r²SCAN gives Tb₅Ni₂Tl (I4/mcm) an atomic volume of 24.6 Å3/atom.

HSE (25% exact exchange in Si, 33% in Ge) defect energies with mass action gives Si:B (N_B = 10^20.4 cm⁻³, T_growth = 1000 °C) a base-10 logarithm of the hole concentration per cm³ of 20.39, a decimal logarithm of the compensation charge density in cm⁻³ of 12.05 and a supersaturation Δμ of 0.575 eV.

r²SCAN predicts that the (2 0 1) face of Ni₂Si (Pnma) (treated as non-magnetic) has a γ_surf of 2.14 J m⁻².

r²SCAN gives U2Co6Al19 (C2/m) a formation energy of -0.39 eV per atom.